Q: What does DFT-r2SCAN give for Al diffusion along the Σ5 (310)[001] symmetric tilt grain boundary in fcc Cu (remark: this method missed its lab check; may depend on the cell's width)?
A: The Al interstitial/interstitialcy migration energy, [1-30] direction is 0.84 eV.